Ru8Os (I4/mmm, No. 139) by r2SCAN+DMFT at 600 K with a fixed double counting (remark: with mostly assumed scattering) → paramagnet's power factor at 600 K by DMFT 0.0 μW/(cm K²), paramagnet's electronic thermal conductivity at 600 K by DMFT 193.1 W/(m K)
Ge2Te3 (P-1, No. 2) by r2SCAN → bulk modulus 9 GPa
Tb4PtGa12 (Im-3m, No. 229) by r2SCAN → density 8.80 g/cm³, energy above competing phases -7 meV/atom, states at Fermi level 0.19 per eV per atom
CuCdVO4 (Cmcm, No. 63) by r2SCAN's bands fitted to HSE06's (with spin-orbit coupling) → band gap of the bands used, in HSE06 with spin-orbit coupling 2.46 eV